{"formula": "a shorted capacitor of wurtzite Al0.86Sc0.14N (0001) between W-ended WN(0001) electrodes", "case": "8 cation planes thick, ordered alloy with zigzag chains of the rarer cation, NiAs-type WN strained to fit the film, abrupt single-domain model", "xc": "HSE06 band edges on the r2SCAN+rVV10 line-up", "remark": "this method missed its lab check", "Φn (P pointing away from the interface) [eV]": 1.69, "Φn (P pointing toward the interface) [eV]": 2.44, "hole Schottky barrier height with polarization pointing away from the interface [eV]": 3.18, "Φp (P pointing toward the interface) [eV]": 2.42}